Task: estimate the DFT (r2SCAN) result for S bound to the Mo vacancy in MoN (molybdenum mononitride) (Pnma) (remark: not checked against measurements; the small cell strains the interstitial, raising its energy).
Answer: log10 of the vacancies per host atom needed to trap half of the S (100 °C) -19.6, log10 of the vacancies per host atom needed to trap half of the S (400 °C) -10.9 and log10 of the vacancies per host atom needed to trap half of the S (800 °C) -6.8

Q: What does RPBE on rescaled r²SCAN geometries give for the S–vacancy complex in W (tungsten) (Pm-3n) (energetically preferred site on the W sublattice) (remark: not checked against measurements)?
A: The log10 of the vacancies per host atom needed to trap half of the S (100 °C) is -72.1, the log10 of the vacancies per host atom needed to trap half of the S (400 °C) is -40.3 and the log10 of the vacancies per host atom needed to trap half of the S (800 °C) is -25.5.

Task: estimate the r²SCAN+rVV10 on rescaled r²SCAN geometries result for S bound to the C vacancy in TaC (tantalum carbide) (Fm-3m) (remark: not checked against measurements; the small cell strains the interstitial, raising its energy).
Answer: log10 of the vacancies per host atom needed to trap half of the S (100 °C) -80.2, log10 of the vacancies per host atom needed to trap half of the S (400 °C) -44.1 and log10 of the vacancies per host atom needed to trap half of the S (800 °C) -27.4

Task: estimate the RPBE result for S trapped at a vacancy in Ni (Fm-3m) (ferromagnetic) (remark: not checked against measurements).
Answer: log10 of the vacancies per host atom needed to trap half of the S (100 °C) -37.7, log10 of the vacancies per host atom needed to trap half of the S (400 °C) -22.0 and log10 of the vacancies per host atom needed to trap half of the S (800 °C) -14.7